Computed values

With DFT (r2SCAN), we obtain for O vacancy with added S near the amorphous Al2O3/amorphous SiO2 interface (0.6 Å into the a-Al2O3 from interface 1) (remark: one site in one model; shallow levels aren't counted; includes a wider rearrangement of the stack; its depth differs with its charge) a stable charge with the Fermi level at the VBM of amorphous Al2O3 of 2 e and a stable charge with the Fermi level at the CBM of amorphous Al2O3 of 0.00 e.